Task: estimate the r2SCAN result for YRhSb2 (space group P4/nmm).
Answer: absorption cross section per unit volume of a small sphere in water from 400 to 700 nm 20 μm²/μm³ and absorption cross section per unit volume of a small sphere in water from 700 to 1350 nm 5.0 μm²/μm³